Q: What does r²SCAN give for orthorhombic LaFeCoAsN (space group Cmc2_1) (remark: doubtful: the reference from which the result counts may be unsound)?
A: The mixing energy relative to LaCo2AsN and LaFe2AsN in the Cmcm structure is -97.48 meV per atom.